Task: estimate the the mean of r2SCAN and BEEF-vdW result for an oxygen adlayer on a Ni(111) slab strained by +4.8%.
Answer: energy of adsorption of oxygen at 1/4 ML surface coverage -2.58 eV, perpendicular stretch frequency ν_⊥ of O adatoms at 1/4 ML 443 1/cm and energy to exchange the top two layers with adsorbed oxygen 0.00 eV per atom

Task: estimate the r2SCAN (VASP, four layers) result for oxygen on a monolayer of Re on W(110).
Answer: energy of adsorption of oxygen at 1/4 ML surface coverage -3.57 eV and perpendicular stretch frequency ν_⊥ of O adatoms at 1/4 ML 507 1/cm